Simulation summary

When CO2 in P6222 is calculated with MS2, the relative total energy (P6422 phase taken as zero) is 0.00 meV atom⁻¹. We ran PET-OMat-S (machine-learned potential) on Si₂W in Fddd, #70 and found that its relative total energy (P6422 phase taken as zero) is 315.3 meV atom⁻¹. When alpha-quartz O₂Si in P3₂21, #154 is calculated with LAK, the relative total energy (P6422 phase taken as zero) is -11.58 meV atom⁻¹. When CrSi₂ in I4/mmm, #139 is calculated with AM05 (remark: doubtful: it includes the strain energy of another functional's geometry), the relative total energy (P6422 phase taken as zero) is -12.66 meV atom⁻¹. When rutile (O₂Ti) is calculated with Buckingham (force field), the relative total energy (P6422 phase taken as zero) is -517.9 meV atom⁻¹.